Computed values

bare C54-TiSi2(001), surface Ti atom (bonded to 4 Si, and to 2 O and Ru of the adsorbate; level with the adsorbate-free surface's top heavy atom) beside reacted RuO4 (split into O3Ru (on Si and Ti) and O (on Si and Ti)), coverage 0.64 per nm² by r2SCAN ΔSCF on r2SCAN+rVV10 geometries (remark: its lab check passed, but had no case like this; the thin slab distorts; the surface is metastable, as it has a lower form; its calibration, in a metal, may not carry over; other products may be lower) -> binding energy of the Ti 2p3/2 photoemission line (zero at the Fermi level, calibrated using one measured line) 454.30 eV
TiN(111)–monoclinic HfO2(001)–TiN(111) sandwich structure, Ti atom (bonded to 3 N at 2.10 to 2.11 Å and 2 O at 2.25 to 2.26 Å; in the electrode's outer plane) in a stack by LAK ΔSCF on r2SCAN geometries (remark: atoms' shifts narrowly missed their lab check; one small model of the interface) -> titanium 2p3/2 photoelectron binding energy Eb below the Fermi level, calibrated to one experimental reference line 454.64 eV, Ti 2p core-level shift (CLS) with respect to the mean line inside the electrode -0.45 eV
clean TiN(100), surface Ti atom (bonded to 5 N, and to Si of the adsorbate; 0.1 Å below the adsorbate-free surface's top heavy atom) beside reacted Si(nPr)Cl3 (split into C3H7Cl2Si (on Ti) and Cl (on Ti)), 0.86 nm⁻² coverage by PBEsol ΔSCF on r2SCAN+rVV10 geometries (remark: its lab check passed, but had no case like this; its calibration, in a metal, may not carry over; other products may be lower) -> binding energy of the Ti 2p3/2 photoemission line (zero at the Fermi level, calibrated using one measured line) 454.69 eV
TiN(001)/a-Al2O3/TiN(001) MIM structure with 5.2 added oxygen atoms per nm², mean line of the regular Ti atoms inside the electrode in a stack by LAK ΔSCF on r2SCAN geometries (remark: one small model of the interface; the stack has a lower, rebuilt form) -> titanium 2p3/2 photoelectron binding energy Eb below the Fermi level, calibrated to one experimental reference line 454.91 eV
(0001) surface of β-Si3N4 with NH2 and NH coverages of 6.0 and 6.0 nm⁻², Ti atom (in C6H23HfN6Ti; bonded to 5 N) of the adsorbed product of the step Hf-N-H* + Ti(NMe2)4 → Hf-N-Ti(NMe2)3* + HNMe2 (earlier: HfCl4 binds at N-H and loses Cl as HCl, then NH3 replaces the grafted group's Cl with NH2, releasing HCl (three times)), 0.67 nm⁻² coverage by r2SCAN ΔSCF on r2SCAN+rVV10 geometries (remark: its lab check passed, but had no case like this; its calibration, in a metal, may not carry over; the product may have lower forms; less sure for a transition metal in a compound) -> Ti 2p3/2 core ionization energy (relative to the vacuum level of the surface with no adsorbate, calibrated using one experimental peak) 459.06 eV
clean Ir(111), Ti atom (in Cl2Ti; bonded to 2 Cl, and to 4 Ir of the surface) of the adsorbed product of the step TiCl3* → TiCl2* + Cl* (earlier: TiCl4 dissociates at its bond to Cl), 0.98 nm⁻² coverage by PBEsol ΔSCF on r2SCAN+rVV10 geometries (remark: its lab check passed, but had no case like this; its calibration, in a metal, may not carry over; the product may have lower forms; less sure for a transition metal in a compound) -> binding energy of the Ti 2p3/2 photoemission line (zero at the Fermi level, calibrated using one measured line) 454.66 eV
OH-terminated amorphous SiO2 (4.1 OH nm⁻²), Ti atom (bonded to 4 I, and to 2 O of the surface) of intact adsorbed TiI4, 0.69 nm⁻² coverage by HSE06 ΔSCF on r2SCAN+rVV10 geometries (remark: its lab check passed, but had no case like this; one small patch, and a learned potential made the glass; the surface is metastable, as it has a lower form; its calibration, in a metal, may not carry over; less sure for a transition metal in a compound) -> Ti 2p3/2 core ionization energy (relative to the vacuum level of the surface with no adsorbate, calibrated using one experimental peak) 462.47 eV
TiN(001)/a-Ta2O5/TiN(001) MIM structure with 5.2 added oxygen atoms per nm², Ti atom (bonded to 5 N at 1.94 to 2.13 Å; in the electrode's outer plane) in a stack by r2SCAN ΔSCF (remark: atoms' shifts narrowly missed their lab check; one small model of the interface) -> titanium 2p3/2 photoelectron binding energy Eb below the Fermi level, calibrated to one experimental reference line 455.43 eV, Ti 2p core-level shift (CLS) with respect to the mean line inside the electrode 0.38 eV